DFT results

We ran SG4 on tetragonal CsRbNa<sub>2</sub>S<sub>2</sub> (space group No. 99) and found that its average electron effective mass is 0.28 m_e.

When K2Se2P2TeS (space group P1) is calculated with TASK (remark: doubtful), the average electron effective mass is 1.17 m_e.

We ran r²SCAN on LiSeO3F (space group C2/m) and found that its average electron effective mass is 0.81 m_e.

When orthorhombic SnPbSi<sub>2</sub>O<sub>8</sub> (space group No. 65) is calculated with r2SCAN+rVV10, the average electron effective mass is 0.26 m_e.